Calculated properties

We ran r²SCAN on the magnesium–hydrogen complex (Mg_{Si}–H_{i}) in β-Si3N4 (charge-state-specific ground-state geometry) (remark: the pair may not be bound; not checked against measurements) and found that its defect relaxation volume in charge state -3 at EF = E_VBM is 14.7 Å^3, its Ω_rel for q = -3 with EF at the conduction-band minimum is 7.8 Å^3, its change in formation energy per unit tensile biaxial strain in the (001) plane for charge state -3 with the Fermi level at the valence band maximum is -378 meV/%, its minimum ∂E_form/∂ε over orientations, uniaxial tension along [100] with lateral relaxation, charge state -3, Fermi level at Ev is -159 meV/% and its formation energy change per unit tensile strain under [100] uniaxial stress, highest value over orientations, q = -3, EF at the valence band maximum is -44 meV/%.
We ran PBEsol ΔSCF on r2SCAN+rVV10 geometries on a surface Pt atom (bonded to 9 Pt, and to O of the adsorbate; 0.1 Å above the adsorbate-free surface's top heavy atom; one of 3 alike) beside reacted N2O (split into N2 (on Pt) and O (on Pt)) on bare Pt(111) (coverage 0.94 per nm²) (remark: other products may be lower) and found that its Pt 4f7/2 BE (vs. EF, one-point calibration to experiment) is 71.15 eV and its Pt 4f7/2 CLS relative to the substrate component is 0.09 eV.
When the reaction Si3H8* → SiH3SiHSiH3* + H* on Si-terminated CoSi2(111) precovered with 3.4 (EtCp) per nm² (1.49 nm² cell) is calculated with harmonic transition-state theory on optB88-vdW//rev-vdW-DF2 (remark: the same calculation in rev-vdW-DF2 missed its lab check on clean surfaces' barriers; the layer has a lower arrangement that the search missed), the log10 of the forward rate constant in s⁻¹ at 200 °C is -9.8, the log10 of the forward rate constant in s⁻¹ at 300 °C is -6.3, the log10 of the forward rate constant in s⁻¹ at 400 °C is -3.8 and the log10 of the reactive sticking probability at 300 °C, assuming no blocking by the layer is -17.6.
We ran RPBE//r2SCAN+rVV10 on the reaction Pb* + NH3(g) → Pb(NH3)* at a top Pb atom (originally bonded to 7 F) on beta-PbF2 (111) (1.35 nm² supercell) (remark: not checked against measurements) and found that its reaction energy of ligand uptake is -0.36 eV.
When the reaction TiF4(gas) + 12 SiH2I2(gas) ⟶ TiSi2(solid) + 6 SiI4(gas) + 4 SiH3F(gas) + 6 H2(gas) is calculated with ωB97M-V with measured sublimation enthalpies and rev-vdW-DF2's formation energy of the solid (remark: this method missed its lab check), the ΔH(298 K) of reaction is -1.30 eV.
We ran rev-vdW-DF2 on the reaction Si2H6* → 2 SiH3* on Ni/Si-terminated NiSi(111) precovered with 1.3 iPr-amd per nm² (1.54 nm² cell, iPr-amd: N,N'-diisopropylacetamidinate) (remark: this method missed its lab check on clean surfaces' barriers; any barrier to entering the layer is left out) and found that its apparent activation barrier, referenced to the gas-phase reactant is 0.11 eV.
When an O atom (bonded to 2 In and 1 Ga; 2.63 Å from the defect) at interstitial H (charge -1; as H on metal; nearest metals Ga at 1.7 Å, In at 1.8 Å, Ga at 2.3 Å, In at 2.8 Å and Ga at 3.6 Å) in In-Ga-O in the amorphous phase (In:Ga at. ratio 1:5) is calculated with r²SCAN (remark: not checked against measurements; a learned potential made the glass; usually not the lowest form at this charge; without the cell's charged background, about 0.2 eV higher per unit of positive charge; with the core hole its sign may differ), the O 1s binding energy shift in the initial-state approximation, relative to the O mean in the pristine film is -0.73 eV and the defect-induced initial-state shift in the O 1s binding energy of the same atom is -0.09 eV.
We ran r2SCAN ΔSCF on r2SCAN+rVV10 geometries on an O atom (bonded to H and C; donating an H bond to O) of intact adsorbed acetylacetone (enol) on bare β-Ga2O3(010) (coverage 0.73 per nm²) (remark: not checked against measurements; the surface is metastable, as it has a lower form; at best metastable, as a reacted form is lower; a bond of the surface opens) and found that its O 1s core-level shift (CLS) vs. O bonded to H and C in gas-phase Hacac is -1.32 eV, its initial-state part of the O 1s shift (relative to O bonded to H and C in gaseous Hacac) is -0.51 eV and its final-state (screening) part of the O 1s shift (relative to O bonded to H and C in gaseous Hacac) is -0.81 eV.
We ran HSE06 on near-interfacial O_i defect in an a-HfO2/a-InGaZn4O7 stack (charge-dependent bonding (+2: 2 Hf + 1 O, -2: 3 Hf), 4.3 Å within a-HfO2 from interface 1) (remark: one site in one model; a metastable level; not converged with the cell's size; this method missed its lab check) and found that its Fermi level above the amorphous InGaZn4O7 VBM at which charge states -1 and -2 have equal formation energy is 1.48 eV, its trap level (-1/-2) below EC of a-InGaZn4O7 is 0.99 eV, its Fermi level above the amorphous HfO2 VBM at which charge states -1 and -2 have equal formation energy is 1.31 eV and its trap level (-1/-2) below EC of a-HfO2 is 4.24 eV.
When Si diffusion along the Σ13 (31-40)[0001] symmetric tilt grain boundary in hcp Ru is calculated with RPBE (remark: the same calculation in r2SCAN missed its lab check), the migration barrier of the Si_Ru–V_Ru complex in the [0001] direction is 1.46 eV, the migration barrier of the Si_Ru–V_Ru complex in the [5-720] direction is 2.37 eV, the diffusion barrier of the Si interstitial or interstitialcy along [0001] is 1.54 eV and the diffusion barrier of the Si interstitial or interstitialcy along [5-720] is 2.00 eV.
When the reaction Al(N(CH3)3)* → Al* + N(CH3)3* on Al-terminated NiAl(100) is calculated with r2SCAN+rVV10//rev-vdW-DF2 (remark: this method puts whole depositions too far uphill), the reaction energy with each species adsorbed separately is 0.06 eV.
When F on O's site next to Hf on Al's site in alpha-Al2O3 (R-3c) (charge 0) is calculated with r²SCAN, the O Bader charge (one atom, 2.1 Å from the defect center) is -1.59 e, the O Bader charge (one atom, 2.2 Å from the defect center) is -1.59 e, the Al Bader charge (one atom, 2.2 Å from the defect center) is 2.51 e, the q_Bader(Al) for one atom 2.5 Å from the defect center (lower of 2 distinct values at this distance) is 2.10 e, the Bader charge of one Al atom 2.5 Å from the defect center (higher value of the 2 types at that distance) is 2.51 e and the O Bader charge (one atom, 2.5 Å from the defect center) is -1.55 e.
We ran LDA on r2SCAN+rVV10 geometries on a short-circuited Mo(110)/HfO2(001)/Mo(110) capacitor with a polar Pca2_1 film (8 cation planes thick, bcc Mo strained to fit the film, abrupt single-domain model, polarization counted from cubic fluorite, with 1/2 O removed and 1/2 N added for each outermost cation at its top interface, at the top electrode) (remark: the same calculation in r2SCAN+rVV10 missed its lab check; includes any change in the interface's bonding) and found that its ferroelectric modulation of the electron barrier height (polarisation away from minus towards the electrode) is 0.49 eV.
We ran ωB97X-D3(BJ) on the RuH2(PF3)3···NH3 precursor complex on the gas-phase oxidative-addition pathway to RuH3(NH2)(PF3)3 (multiplicity = 1) and found that its entropy relative to the separated reactants at 298 K and 1 bar is -157.3 J/(mol K) and its Hirshfeld group charge Q of the atoms originating from the first reactant is -0.24 e.
We ran r2SCAN+rVV10 on a bilayer of BiTeBr (Br-Bi-Te from the bottom) on BiTeBr (Te-Bi-Br from the bottom) with its upper layer shifted 5/6 of the cell's long diagonal from AbC CaB stacking (lateral sites named A, B, C from below, anions in upper case, cations in lower case, AbC AbC at 1/3) (remark: not checked against measurements) and found that its ΔE_stack vs. AbC AbC is 51.28 meV per unit cell and its perpendicular distance between facing atomic planes of neighbouring layers is 3.470 Å.
When an O atom (neighbours In at 2.08 Å (which has 5 O), In at 2.11 Å (6 O), In at 2.12 Å (6 O)) in In-Ga-O in the amorphous phase (In:Ga at. ratio 3:1) (defect-free, melt-quenched sample 5, broadened by 1 eV, energy scale aligned to the experimental peak of ZnO) is calculated with LAK with a full core hole on r2SCAN geometries (remark: not checked against measurements; a learned potential made the glass), the oxygen K-edge photoabsorption cross section at peak 1 of 3 is 1.13 Mb, the absolute height of the 2nd of 3 peaks in the oxygen K-edge absorption spectrum is 0.60 Mb and the O K-edge XAS peak height (absolute cross section, 3rd of 3 peaks) is 0.78 Mb.
We ran HSE06 ΔSCF on r2SCAN geometries on In-Ga-O in the amorphous phase (In:Ga at. ratio 2:1) (defect-free, melt-quenched sample 4) (remark: such values missed their lab check; a learned potential made the glass) and found that its mean O 1s − In 3d core-level binding energy difference minus that of crystalline In2O3 is -0.05 eV and its change in the mean core-level separation Eb(O 1s) − Eb(Ga 2p) compared with the β-Ga2O3 crystal is -0.42 eV.
We ran r2SCAN+rVV10 on the band of the O-H stretch of hydrogen-bonded OH bonded to two Hf (the lower in wavenumber of 2 such; one mode per cell) at the reacting site after the step N-H* + HfCl4 → N-HfCl3* + HCl on monoclinic HfO2(001) after amination, bearing bridging NH2 at 3.8 nm⁻² and bridging OH at 3.8 nm⁻² (1.1 nm² surface cell) (remark: the product may have lower forms) and found that its bond length averaged over the stretching bonds is 1.011 Å, its Cartesian interatomic force constant along the bond is 27.8 eV/Å² and its hydrogen-bonding distance r(H···O) is 1.58 Å.
We ran LAK on r2SCAN geometries on an O atom (bonded to 3 In and 1 Zn; 3.39 Å from the defect) at an O vacancy holding one H (charge -1; as H on metal; the missing O was bonded to 1 In, 1 Ga and 2 Zn; nearest metals Ga at 1.5 Å, Zn at 1.9 Å, In at 2.0 Å, Zn at 2.7 Å and Zn at 2.8 Å) in amorphous phase of In-Ga-Zn-O with 5:1:6 cation stoichiometry (remark: such values missed their lab check; a learned potential made the glass; it may ionize in a larger cell; metals trap two of the electrons, and in HSE06 such forms are almost never as stable as charge +1) and found that its ¹⁷O quadrupolar coupling constant C_Q is 2.51 MHz.
We ran r2SCAN with half a core hole on an O atom (neighbours Ga at 1.84 Å (which has 4 O), Zn at 1.85 Å (3 O), Zn at 1.90 Å (3 O); 2.82 Å from the defect) at an O vacancy (charge 0; the missing O was bonded to 1 In and 3 Zn; nearest metals Zn at 1.8 Å, In at 1.9 Å, Zn at 2.3 Å and Zn at 2.7 Å) in low-density amorphous InGaZnO4 (5.24 g/cm³) (broadened by 1 eV, energy scale aligned to the experimental peak of ZnO) (remark: such values missed their lab check; a learned potential made the glass) and found that its oxygen K-edge photoabsorption onset (defined by σ reaching 0.25 Mb) is 532.34 eV, its O K-edge XAS centroid (528–548 eV) is 539.13 eV, its E_peak (O K-edge XAS, peak 1 of 4) is 535.6 eV, its energy of the 2nd of 4 maxima in the oxygen K-edge X-ray absorption spectrum is 540.5 eV, its hν at O K-edge XAS peak 3 of 4 is 543.0 eV and its energy of the 4th of 4 peaks in the oxygen K-edge X-ray absorption spectrum is 545.3 eV.
We ran r2SCAN on r2SCAN+rVV10 geometries on an O atom (bonded to H and C, and to In of the surface; donating an H bond to O) of intact adsorbed hexafluoroacetylacetone (enol) on bare bixbyite In2O3(111) (coverage 0.56 per nm²) and found that its Bader charge on O in the ground state is -1.20 e, its Bader charge of O with the core hole (hole charge included) is -0.74 e and its gain in QTAIM electron population of the adsorbate due to the core hole (exaggerates the charge transfer) is 0.29.
We ran HSE06 + one-dimensional multiphonon theory on the phosphorus–gallium complex (P_{N}–Ga_{i}) in gallium nitride (GaN) (spin magnetic moments of 0 and 1 μB in charge states +3 and +2, respectively, metastable in charge state +2) (remark: one charge is never the lowest (negative U); from an extrapolated curve; near or past the s-wave limit, so it only shows fast capture; depends on where the coupling is taken; such values missed their lab check badly, and real capture can be far faster) and found that its direct MPE electron capture cross section at 300 K (initial charge +3) is 6.3e-13 cm², its direct MPE electron capture cross section at 150 K (initial charge +3) is 8.7e-13 cm², its direct MPE electron capture cross section at 450 K (initial charge +3) is 6e-13 cm², its direct multiphonon electron capture coefficient at 300 K for the defect in charge state +3 is 1.6e-05 cm³/s and its activation energy of the electron capture cross-section near 300 K, charge state +3 is -0.01 eV.
When the aluminum–scandium complex (Al_{Hf}–Sc_{Hf}) in hafnium zirconium oxide (HfZrO4) (Pc) (polar orthorhombic phase, Hf and Zr in alternate (001) planes, charge -1, spin 1/2, about C1 symmetry, nucleus: O with 1 Al at 1.99 Å, 1 Hf at 2.05 Å and 1 Zr at 2.19 Å, 2.33 Å from the atom with the most spin) is calculated with r2SCAN on HSE06 geometries (remark: this charge is never the stable one; in a test radical the isotropic part was over 25% off the all-electron value), the Fermi contact hyperfine coupling a_iso of ¹⁷O is -51.7 MHz and the axial component of the ¹⁷O hyperfine tensor, (A∥ − A_iso)/2 is -35.0 MHz.
We ran HSE06 on r2SCAN+rVV10 geometries on perovskite CaTiO3 with 1 Ga_Ti and 1 Ta_Ti substitutions in 8 formula units (lowest-energy configuration found, zero stress, space group P1) (remark: not checked against measurements) and found that its calculated band-gap energy is 3.98 eV.
When BH3* → BH2* + H* on Rh(111) with 2.5 Me-amd per nm² (1.57 nm² cell, Me-amd: N,N'-dimethylacetamidinate) is calculated with RPBE//rev-vdW-DF2 (remark: any barrier to entering the layer is left out), the apparent activation barrier, referenced to the gas-phase reactant is -1.71 eV.
We ran r²SCAN on Mg on Si's site next to a vacancy of C in 4H-SiC (P63mc) (in its lowest form at each charge) (remark: not checked against measurements) and found that its P_min (q = -1, EF at VBM), lowest principal value of the elastic dipole tensor Pij (P > 0 for expansion) is -0.8 eV, its intermediate principal double-force moment of the defect (elastic dipole, positive = expansive), charge -1, Fermi level at the top of the valence band is 2.7 eV and its largest principal value of the elastic dipole tensor in charge state -1 with the Fermi level at the VBM (positive for lattice expansion) is 17.1 eV.
We ran LDA on polar orthorhombic (Pca21) Hf0.5Zr0.5O2 with Sr on 6.25% of the cation sites and W on 6.25% of the cation sites (fully relaxed Hf14Zr14Sr2W2O64 supercell, one special quasi-random structure) (remark: not checked against measurements) and found that its lattice parameter a is 5.208 Å, its b-axis lattice constant is 5.027 Å and its unit-cell edge c is 5.045 Å.
When oxidative attack of aqueous ClO⁻ on the Si–H bond of SiH3-H (1 M etchant, +3 explicit H2O, multi-step oxidation) is calculated with LC-ωPBE-D3(BJ)/SMD//B3LYP-D4 (remark: this method missed its lab check), the relative Gibbs energy of the pre-reactive complex (25 °C, separated reactants as zero) is 39.2 kJ mol⁻¹, the Gibbs free energy change for forming the intermediate adduct from the separated reactants at 25 °C is 56.8 kJ mol⁻¹, the relative free energy of the second TS (reference: separated reactants), H–O bond forming as the Si–H and O–Cl bonds break, 25 °C is 119.0 kJ mol⁻¹ and the Gibbs free energy of the product complex relative to the separated reactants at 25 °C is -374.8 kJ mol⁻¹.
When an O atom (bonded to 2 In and 2 Zn; 3.91 Å from the defect) at interstitial H (charge -1; as H on metal; nearest metals In at 1.8 Å, Zn at 2.2 Å, Zn at 2.5 Å, In at 2.7 Å and In at 3.0 Å) in amorphous In-Zn oxide (In:Zn = 2:1) is calculated with r²SCAN (remark: such values missed their lab check; a learned potential made the glass; usually not the lowest form at this charge; includes a lasting rearrangement of the glass; the sign means little, as η is near 1), the ¹⁷O quadrupolar coupling constant C_Q is -1.12 MHz and the asymmetry parameter of the nuclear quadrupole interaction is 0.92.
When the Sb recoil in Sb2Te3 (quintuple-layer tetradymite, 6 bonded Te, 140 atoms at 0 K with the r2SCAN+rVV10 lattice, PKA direction roughly 3° from [000-1], 49° from pointing at a bonded neighbour, its line passing 2.3 Å from the Sb atom 4.0 Å ahead, a single 5.76 eV recoil event) is calculated with r²SCAN (remark: not checked against measurements), the trajectory maximum of E_pot − E_pot(perfect crystal) is 4.82 eV.
We ran HSE06 on r2SCAN geometries on a Zn atom (bonded to 4 O; 3.86 Å from the defect) at an O vacancy (charge 0; the missing O was bonded to 2 Ga and 1 Zn; nearest metals Ga at 1.5 Å, Ga at 1.6 Å, Zn at 2.3 Å, Zn at 3.3 Å and Ga at 3.6 Å) in amorphous Ga-Zn oxide (Ga:Zn = 1:1) (remark: such values missed their lab check; a learned potential made the glass) and found that its ⁶⁷Zn C_Q is -20.1 MHz.
We ran HSE06 at r2SCAN's lattice on the nitrogen–vacancy complex (N_{P}–V_{P}) in indium phosphide (InP) (C1 geometry, q = +1) (remark: the structure may be metastable in r2SCAN) and found that its d_min(N–In) at the defect (64-atom host supercell, 1 k-point) is 2.157 Å.